Q: What does r²SCAN+rVV10 give for a top Al atom (originally bonded to 6 F) carrying 3 C2H5 (the surface has 3 F fewer) on alpha-AlF3 (01-12), 6-fold coordinated site (1.92 nm² supercell) (remark: a state may be metastable)?
A: The Bader atomic charge of Al is 2.40 e, the overall QTAIM (Bader) charge of the ligands is -2.21 e, the outward relaxation of the Al atom is 2.26 Å, the shortest bond length between the Al atom and the surface is 1.85 Å and the remaining surface coordination of the Al atom, ligands excluded is 1.